Computed values

MgTa4Rh5 (space group P4/mmm) / SevenNet-l3i5 (machine-learned potential) (remark: without LO-TO splitting) / highest-frequency Γ mode without LO–TO splitting 218 cm-1
InGaSe2 (space group Pmm2) / MACE-MPA-0+D3(BJ) (machine-learned potential) (remark: without LO-TO splitting) / highest-frequency Γ mode without LO–TO splitting 282 cm-1
cubic MnRhCoZn (space group F-43m) / GGA-PBEsol (remark: without LO-TO splitting) / highest-frequency Γ mode without LO–TO splitting 254 cm-1
orthorhombic HgZn2SSe2 (space group Imm2) / PET-OMat-S (machine-learned potential) (remark: without LO-TO splitting) / highest-frequency Γ mode without LO–TO splitting 259 cm-1
hexagonal MgAg3Zn3 (space group P63/m) / PET-MAD-S 1.6 (machine-learned potential) (remark: without LO-TO splitting) / highest-frequency Γ mode without LO–TO splitting 239 cm-1
orthorhombic Sr2HfS4 (space group Pbam) / GGA-PBEsol (remark: without LO-TO splitting) / highest-frequency Γ mode without LO–TO splitting 330 cm-1
YAgS2 (space group C2) / PET-OMAD-S+D3(BJ) (machine-learned potential) (remark: without LO-TO splitting) / highest-frequency Γ mode without LO–TO splitting 312 cm-1
hexagonal ZrRhAs (space group P-62m) / PET-OMat-S (machine-learned potential) (remark: without LO-TO splitting) / highest-frequency Γ mode without LO–TO splitting 250 cm-1
tetragonal TaW2Mo (space group P4mm) / EAM (force field) (remark: without LO-TO splitting) / highest-frequency Γ mode without LO–TO splitting 219 cm-1
rhombohedral FeCo2Ni2 (space group R3m) / MEAM (force field) (remark: without LO-TO splitting) / highest-frequency Γ mode without LO–TO splitting 294 cm-1
rhombohedral In3GaP2Sb2 (space group R3m) / GGA-PBEsol (remark: without LO-TO splitting) / highest-frequency Γ mode without LO–TO splitting 335 cm-1
tetragonal ZrPd4Zn5 (space group P4/mmm) / GGA-PBEsol (remark: without LO-TO splitting) / highest-frequency Γ mode without LO–TO splitting 213 cm-1
LaYRhCu (space group F-43m) / PET-OMAD-S (machine-learned potential) (remark: without LO-TO splitting) / highest-frequency Γ mode without LO–TO splitting 134 cm-1
trigonal YTlGeBr6 (space group P312) / GGA-PBEsol (remark: without LO-TO splitting) / highest-frequency Γ mode without LO–TO splitting 199 cm-1
orthorhombic AlB2PAs2 (space group Imm2) / GGA-PBEsol (remark: without LO-TO splitting) / highest-frequency Γ mode without LO–TO splitting 708 cm-1
monoclinic Ag2Al2SSe3 (space group C2) / GGA-PBEsol (remark: without LO-TO splitting) / highest-frequency Γ mode without LO–TO splitting 408 cm-1
monoclinic Ca4IrZn (space group C2/c) / MACE-MPA-0 (machine-learned potential) (remark: without LO-TO splitting) / highest-frequency Γ mode without LO–TO splitting 207 cm-1
NiBi4 (space group P4/nbm) / SevenNet-0 (machine-learned potential) (remark: without LO-TO splitting) / highest-frequency Γ mode without LO–TO splitting 125 cm-1
tetragonal MgHf2Ni2 (space group P4/mbm) / MACE-MPA-0 (machine-learned potential) (remark: without LO-TO splitting) / highest-frequency Γ mode without LO–TO splitting 236 cm-1
LaYGa2 (space group P4/mmm) / PET-OMat-S (machine-learned potential) (remark: without LO-TO splitting) / highest-frequency Γ mode without LO–TO splitting 150 cm-1
IrAsTe (space group Pca21) / GGA-PBEsol (remark: without LO-TO splitting) / highest-frequency Γ mode without LO–TO splitting 257 cm-1
monoclinic InSn3Bi (space group P21/m) / GGA-PBEsol (remark: without LO-TO splitting) / highest-frequency Γ mode without LO–TO splitting 100 cm-1
orthorhombic CdZn4S5 (space group Imm2) / PET-OMAD-S (machine-learned potential) (remark: without LO-TO splitting) / highest-frequency Γ mode without LO–TO splitting 329 cm-1
orthorhombic Hf2TaMoSi2 (space group Pmc21) / GGA-PBEsol (remark: without LO-TO splitting) / highest-frequency Γ mode without LO–TO splitting 417 cm-1
RhPt2Al3 (space group P4/mmm) / PET-OMAD-S (machine-learned potential) (remark: without LO-TO splitting) / highest-frequency Γ mode without LO–TO splitting 344 cm-1
rhombohedral Co3Cu2 (space group R-3m) / MACE-MPA-0 (machine-learned potential) (remark: without LO-TO splitting) / highest-frequency Γ mode without LO–TO splitting 247 cm-1
hexagonal BaAuSn (space group P63/mmc) / MACE-MPA-0 (machine-learned potential) (remark: without LO-TO splitting) / highest-frequency Γ mode without LO–TO splitting 122 cm-1
Zr4In2N (space group I41/amd) / GGA-PBEsol (remark: without LO-TO splitting) / highest-frequency Γ mode without LO–TO splitting 576 cm-1
monoclinic InGa3AsSb3 (space group Cm) / PET-MAD-S 1.6 (machine-learned potential) (remark: without LO-TO splitting) / highest-frequency Γ mode without LO–TO splitting 173 cm-1
orthorhombic La3SnSb2 (space group Immm) / PET-MAD-S 1.6 (machine-learned potential) (remark: without LO-TO splitting) / highest-frequency Γ mode without LO–TO splitting 122 cm-1
BaAg2SiS2Te2 (space group C2) / PET-OMat-S (machine-learned potential) (remark: without LO-TO splitting) / highest-frequency Γ mode without LO–TO splitting 504 cm-1
tetragonal Sr5O4 (space group I4/m) / SevenNet-0 (machine-learned potential) (remark: without LO-TO splitting) / highest-frequency Γ mode without LO–TO splitting 272 cm-1